DFT results

ordered Ge0.2Si0.8C (space group #8)
functional: HISS+SOC
computed band gap: 0.00 eV

ordered Hf0.5Zr0.5STe (space group #8)
functional: r²SCAN
remark: doubtful: it includes the strain energy of another functional's geometry
formation energy: -1.42 eV per atom